First-principles data

r²SCAN+rVV10 run on NH2/NH-terminated β-Si3N4(0001) (6.0 NH2/nm², 6.0 NH/nm²), etch step (*N)2(*NH)SiCl + Cl2(g) → (*N)(*NH)SiCl2 + *NCl (Cl2 breaking the Si-N back bond (to *N)), 1.50 nm² slab model finished: E_HOMO (slab, before reaction, vs. vacuum) = -4.51 eV, slab LUMO energy vs. vacuum before the reaction step = -0.60 eV, outward dipole moment of the cell with the products adsorbed, relative to the unreacted surface = -0.42 e Å